Simulation summary

We ran DFT (PBE) on rock-salt LaS (+2% (001) biaxial strain) and found that its lowest q = 0 optical phonon frequency ν_opt (minus sign if imaginary) is 226.1 cm^-1.